First-principles data

Within transition-state theory on ωB97M-V//r²SCAN+rVV10, the reaction Hf(NEtMe)4 → HfC12H32N4(H)* (in which the surface's O-H bond parts, with what it took from the surface in brackets; Hf(NEtMe)4 = tetrakis(ethylmethylamido)hafnium) at a full inhibitor layer of acetylacetone (enol) (bound by Hacac + OH* → C5H7O2* + H2O; 3.3 per nm²) on a-HfO₂ with an OH site density of 6.7 sites/nm² (1.19 nm² cell, gas at 10 Pa) (remark: not checked against measurements; a product has no bond to the surface, and might desorb; crowded by its periodic images; one patch of a glass that a learned potential made; the product can fall back, so it assumes a further step that takes 1 s; with estimated vibrations) is found to have a log10 of net reaction events per site per second at 150 °C, disregarding competing reactions of -23.9, a log10 of net reaction events per site per second at 250 °C, disregarding competing reactions of -23.2 and a log10 of net reaction events per site per second at 350 °C, disregarding competing reactions of -22.7.